Calculated properties

rev-vdW-DF2 predicts that solid Al2(C4H11OSi)2(CH2SiMe3)4 (C4H11OSi has SMILES C[Si](C)(C)C[O-], CH2SiMe3 has SMILES C[Si](C)(C)[CH2-]) (molecular crystal, space group P-1, 2 formula units per primitive cell, hypothetical packing copied from the Ga analogue) has a mean Al–O bond distance of 1.874 Å, a mean Al–C bond distance of 1.973 Å, a closest intermolecular H···H contact of 2.10 Å, a minimum intermolecular C–H distance of 2.73 Å and a minimum intermolecular Si–H distance of 3.43 Å.